Simulation summary

Hg₃PbS₄ (space group P4̄3m) by GGA-PBEsol (remark: doubtful: the cell and its end members may not have kept one structure) => ΔE_mix vs. F4̄3m HgS and F4̄3m PbS 20.60 meV/atom
HgPbS₂ (space group P4̄m2) by WC (remark: doubtful: the cell and its end members may not have kept one structure) => ΔE_mix vs. F4̄3m HgS and F4̄3m PbS 30.41 meV/atom